tetragonal (P42/nmc) ZrO2 with Sc on 6.25% of the cation sites and Nb on 6.25% of the cation sites, stress-free, one quasi-random Zr28Sc2Nb2O64 cell | DFT (PBEsol) (remark: not checked against measurements) | ε∞ (mean) 5.63
polar orthorhombic (Pca21) ZrO2 with Y on 3.12% of the cation sites and F on 1.56% of the anion sites, stress-free, one quasi-random Zr31YO63F cell | DFT (r2SCAN) (remark: not checked against measurements) | ε∞ (mean) 4.97
monoclinic (P21/c) Hf0.5Zr0.5O2 with N on 9.38% of the anion sites and compensating vacancies on 4.69% of the O sites, stress-free, one quasi-random Hf16Zr16O55N6 cell | hybrid DFT (HSE06) (remark: not checked against measurements) | ε∞ (mean) 4.60
La-doped tetragonal (P42/nmc) HfO₂ with La on 12.5% of cation sites and compensating vacancies on 3.12% of O sites, stress-free, Hf₂₈La₄O₆₂ SQS supercell, one configuration | hybrid DFT (HSE06) (remark: not checked against measurements; the tetragonal cell is distorted, and is tetragonal only on average; nearer to cubic than to tetragonal) | ε∞ (mean) 4.38
polar orthorhombic (Pca21) HfO2 with Si on 6.25% of the cation sites, stress-free, one quasi-random Hf30Si2O64 cell | DFT (PBEsol) (remark: not checked against measurements) | ε∞ (mean) 5.04
tetragonal (P42/nmc) ZrO2 with La on 6.25% of the cation sites and compensating vacancies on 1.56% of the O sites, clamped to the polar phase's (111) plane at +1% biaxial strain, in its own lowest orientation, one quasi-random Zr30La2O63 cell | DFT (LDA) (remark: not checked against measurements) | ε∞ (mean) 5.50
monoclinic (P21/c) HfO2 with Ta on 12.5% of the cation sites and compensating vacancies on 3.12% of the cation sites, stress-free, one quasi-random Hf27Ta4O64 cell | DFT (r2SCAN) (remark: not checked against measurements) | ε∞ (mean) 4.63
monoclinic (P21/c) Hf0.5Zr0.5O2 with Gd on 3.12% of the cation sites, Ga on 3.12% of the cation sites and compensating vacancies on 1.56% of the O sites, stress-free, one quasi-random Hf15Zr15GdGaO63 cell | DFT (PBEsol) (remark: not checked against measurements) | ε∞ (mean) 5.06
monoclinic (P21/c) Hf0.5Zr0.5O2 with S on 6.25% of the anion sites, stress-free, Hf₁₆Zr₁₆O₆₀S₄ SQS supercell, one configuration | DFT (r2SCAN) (remark: not checked against measurements) | ε∞ (mean) 5.18
Hf₀.₅Zr₀.₅O₂:Ca (Pca2₁, 3.12% cation-site substitution, 1.56% of O sites vacant for charge balance), stress-free, Zr₁₆Hf₁₅CaO₆₃ SQS supercell, one configuration | DFT (PBEsol) (remark: not checked against measurements) | ε∞ (mean) 5.26
polar orthorhombic (space group No. 29) ZrO₂ co-substituted with La (3.12% of cation sites) and Ga (3.12% of cation sites) plus compensating O-site vacancies (1.56% of O sites), stress-free, Zr₃₀LaGaO₆₃ SQS supercell, one configuration | DFT (r2SCAN) (remark: not checked against measurements) | ε∞ (mean) 5.01
tetragonal polymorph of Hf₀.₅Zr₀.₅O₂ (P42/nmc) with titanium replacing 6.25% of the host cations, coherent with the (111) plane of the polar phase at +3% biaxial strain, in its own most stable orientation, one SQS supercell (Hf₁₅Zr₁₅Ti₂O₆₄) | DFT (PBEsol) (remark: not checked against measurements; the tetragonal cell is distorted, and is tetragonal only on average) | ε∞ (mean) 5.33
Gd-doped tetragonal (P42/nmc) Hf₀.₅Zr₀.₅O₂ with Gd on 12.5% of cation sites and compensating vacancies on 3.12% of O sites, coherent with the (111) plane of the polar phase at -2% biaxial strain, in its own most stable orientation, one SQS supercell (Hf₁₄Zr₁₄Gd₄O₆₂) | DFT (LDA) (remark: not checked against measurements; the tetragonal cell is distorted, and is tetragonal only on average; nearer to cubic than to tetragonal) | ε∞ (mean) 5.26
Sn-substituted HfO₂ (monoclinic, P21/c) with a Sn cation fraction of 25%, stress-free, Hf₂₄Sn₈O₆₄ SQS supercell, one configuration | DFT (r2SCAN) (remark: not checked against measurements) | ε∞ (mean) 4.48
monoclinic (P21/c) ZrO2 with Si on 6.25% of the cation sites and Ti on 6.25% of the cation sites, stress-free, one quasi-random Zr28Si2Ti2O64 cell | DFT (PBEsol) (remark: not checked against measurements; the monoclinic phase is strongly distorted) | ε∞ (mean) 5.29
Al/Ta co-doped tetragonal Hf₀.₅Zr₀.₅O₂ (P42/nmc) with 6.25% Al and 6.25% Ta on the cation sites, stress-free, Hf₁₄Zr₁₄Al₂Ta₂O₆₄ SQS supercell, one configuration | DFT (LDA) (remark: not checked against measurements; the tetragonal cell is distorted, and is tetragonal only on average) | ε∞ (mean) 5.30